First-principles data

compound & symmetry & case & method & result & measured \\
\hline
Bi1 Cl1 Te1 & P4/nmm, No. 129 & - & r2SCAN+rVV10 & average volume per atom 27 Å3/atom & - \\
Nb1 Sn5 Th3 & P6_3/mcm, No. 193 & - & r²SCAN & average volume per atom 27 Å3/atom & - \\
Ga3 Gd1 & P6_3/mmc, No. 194 & - & r²SCAN & calculated energy band gap 0.0 eV & - \\
LaBe2H7 & Cm & - & r²SCAN & average volume per atom 9 Å3/atom & - \\
O8 P2 Yb3 & R-3m, No. 166 & - & r2SCANh & calculated smallest valence-to-conduction band separation at the same k-point 1.58 eV; ρ 7.78 g/cm³; energy relative to competing phases 98 meV/atom & - \\
(CH4O)(Cl2) & P2_1, No. 4 & - & r2SCAN+D4 & formation energy from the elements -0.4 eV per atom & - \\
KY2FeO5 & Immm & - & r2SCAN+U & formation energy from the elements -3.0 eV per atom & - \\
Cr1 F6 Fe1 & Fm-3m, No. 225 & - & r2SCAN+U & average volume per atom 14 Å3/atom & - \\
Li3 O6 Os1 Zn2 & C2/m, No. 12 & - & r²SCAN & net magnetic moment μ 0.0 Bohr magnetons per atom & - \\
Ga2 Ir1 Zn1 & P4_2/mnm, No. 136 & - & r²SCAN & formation energy from the elements -0.4 eV per atom & - \\
double perovskite Sr2CaTeO6 & - & - & r²SCAN & formation energy from the elements -2.6 eV per atom & - \\
F1 Na3 Te1 & Pm-3m, No. 221 & - & GGA-PBE & formation energy from the elements -1.6 eV per atom & - \\
Cd1 Eu2 Pd2 & Immm, No. 71 & - & r²SCAN & net magnetic moment μ 2.9 Bohr magnetons per atom & - \\
Cl6 Mo1 Rb1 V1 & P3m1, No. 156 & - & r2SCAN+rVV10 & formation energy from the elements -1.7 eV per atom & - \\
I3 Kr1 Mo1 & P6_3/mmc, No. 194 & - & HSE06+D3 & formation energy from the elements -0.3 eV per atom & - \\
Ba1 Si1 Sr1 & Pnma, No. 62 & element: H & r²SCAN & avg. E_bind of H inserted into the host 0.30 eV & - \\
Li3 Mn1 P1 S1 & P4/nmm, No. 129 & - & HSE06 & calculated energy band gap 1.8 eV & - \\
In1 Mg1 Sc1 & P3m1, No. 156 & spin-paired calculation & r²SCAN & shear elastic modulus 27.3 GPa; Young modulus 71 GPa & - \\
Cl8 H2 O4 S3 & C2, No. 5 & - & r2SCAN+D4 & net magnetic moment μ 0.0 Bohr magnetons per atom & - \\
Nb1 O6 Sc1 Te1 & P3, No. 143 & - & HSE06 & formation energy from the elements -2.3 eV per atom & - \\
Be1 Na1 Sb1 & P-6m2, No. 187 & - & HSEsol & net magnetic moment μ 0.0 Bohr magnetons per atom & - \\
U2Si & P6/mmm & - & r²SCAN & net magnetic moment μ 0.0 Bohr magnetons per atom & - \\
alpha-P4S4 & C2/c, No. 15 & - & r2SCAN+D4 & ρ 2.23 g/cm³; energy relative to competing phases 26 meV/atom & density 2.26 g/cm³ (α) \\
F1 Gd2 N1 O1 & P-3m1, No. 164 & - & r²SCAN & formation energy from the elements -3.1 eV per atom & - \\
Mg3SeO6 & R3 & - & r²SCAN & ρ 4.18 g/cm³; energy relative to competing phases 51 meV/atom; energy of cohesion 4.55 eV per atom & - \\
KI3 & C2/m & - & GGA-PBE & net magnetic moment μ 0.0 Bohr magnetons per atom & - \\
Eu2 Li1 Si3 & C2/m, No. 12 & - & r²SCAN & ρ 5.04 g/cm³; energy relative to competing phases 0 meV/atom; energy of cohesion 3.91 eV per atom; density of states at the Fermi energy 0.60 per eV per atom & - \\
Ag2 Se4 Sn1 Sr1 & I222, No. 23 & - & HSE06 & net magnetic moment μ 0.0 Bohr magnetons per atom & - \\
Gd1 Pt2 & Imma, No. 74 & - & r²SCAN & net magnetic moment μ 2.4 Bohr magnetons per atom & Gd1 Pt2 (Fd-3m): saturation moment per atom 2.26 μB \\
Ba2OI2 & Ibam & - & r2SCAN+rVV10 & valence-band-edge weight projected onto oxygen p orbitals 60 % & - \\
I6 K2 Re1 & P2_1/c, No. 14 & - & r²SCAN & maximal altermagnetic spin-splitting energy 0.06 eV; average altermagnetic spin splitting 0.010 eV; energy of the lowest non-altermagnetic order relative to the lowest altermagnetic order 2.1 meV per magnetic atom & - \\
B3 Ru2 & P6_3/mmc, No. 194 & - & r²SCAN & ρ 8.34 g/cm³; energy relative to competing phases -27 meV/atom; energy of cohesion 6.59 eV per atom; density of states at the Fermi energy 0.19 per eV per atom & density 8.32 g/cm³ (hexagonal, theoretical density) \\